Computed values

We ran HSE on a Ga-vacancy complex in elemental silicon-I (charge 0, spin 1/2, about Cs symmetry, nucleus: Si with 3 Si at 2.34 to 2.35 Å, with the most spin) and found that its integrated spin magnetization in the atom's Voronoi volume is 0.521 electrons, its local s-channel spin population (PAW-sphere projection) is 0.037 electrons, its site-projected net spin of p character (PAW sphere) is 0.172 electrons and its d-orbital spin population in the atom's PAW sphere is -0.002 electrons.